First-principles data

At the RPBE level, diffusion of the Si self-interstitial along the (112)[1-10] symmetric tilt grain boundary in C11b MoSi2 (remark: not checked against measurements) shows a segregation energy from the same defect in bulk MoSi2 (negative if bound) of -3.77 eV.